First-principles data

We ran DFT-PBEsol on LuO8Ta2Y (C2, No. 5) and found that its ⟨d_NN⟩ (Lu site, 8-fold coordination) is 2.317 Å.